Calculated properties

r2SCAN+rVV10 run on GeH2 adsorbed on α-cristobalite SiO2(101) with 4.9 × 10¹⁴ single silanols per cm², coverage 0.61 × 10¹⁴ cm⁻², molecular state (remark: this method missed its lab check; at best metastable, as a reacted form is lower in r2SCAN+rVV10) finished: adsorption energy (negative if bound) = -0.99 eV
rev-vdW-DF2//r2SCAN+rVV10 run on clean p(2×2) Si(100) with tilted (buckled) surface dimers and adsorbed OH, coverage 0.85 × 10¹⁴ cm⁻², molecular state (remark: the same calculation in r2SCAN+rVV10 missed its lab check) finished: adsorption energy (negative if bound) = -4.42 eV
HSE06-D3//r2SCAN+rVV10 run on EtSH adsorbed on hydroxylated monoclinic HfO2(-111), with 2.3 terminal OH and 2.3 bridging OH per nm², coverage 0.76 × 10¹⁴ cm⁻², molecular state (remark: not checked against measurements) finished: adsorption energy (negative if bound) = -1.19 eV